{"formula": "ordered Sn0.5Ge0.125Si0.375", "sg": "Amm2, No. 38", "case": "phosphorus substitutional on germanium (PGe), 1/4 substitution", "xc": "HSE06", "theoretical largest eigenvalue gap in the neighborhood of the Fermi level [eV]": 0.256, "theoretical energy of the lowest unoccupied state relative to the highest occupied state [eV]": 0.000}
{"formula": "Rh6CrReAs8", "sg": "Cm", "xc": "r²SCAN", "theoretical bandgap energy [eV]": 0.0}
{"formula": "Pt12AgZn3", "sg": "P4/mmm, No. 123", "case": "neutral antisite silver on the zinc sublattice (AgZn) (site 1 of 2), relative to the pure elements, supercell of 32 atoms", "xc": "MACE-MPA-0 (machine-learned potential)", "energy of formation [eV]": 1.5}
{"formula": "BaMg2AgIn", "sg": "I4mm", "case": "neutral In vacancy, 45-atom cell, from the pure elements", "xc": "SevenNet-l3i5 (machine-learned potential)", "energy of formation [eV]": 0.9}
{"formula": "CaPd4Ge2", "sg": "P42/mnm", "case": "(001) surface, 9.6 Å film", "xc": "PBEsol", "work function φ [eV]": 4.2}
{"formula": "orthorhombic SiS2", "case": "bromine substitutional on sulfur (BrS), 1/32 substitution", "xc": "HSE06+D3", "theoretical largest eigenvalue gap in the neighborhood of the Fermi level [eV]": 2.765, "theoretical energy of the lowest unoccupied state relative to the highest occupied state [eV]": 1.019, "net μ_spin per cell [Bohr magnetons]": 1, "highest spin magnetic moment among all atomic sites [Bohr magnetons]": 0.152}
{"formula": "Zr3In", "sg": "P63/mmc", "case": "(0001) surface, 10.3 Å film", "xc": "HSE06", "density of states within about 0.2 eV of the Fermi energy [states/eV per atom]": 1.159}
{"formula": "Y4Au3Zn", "sg": "P4/mmm", "xc": "WC", "density of states within about 0.4 eV of the Fermi energy [states/eV per atom]": 0.737}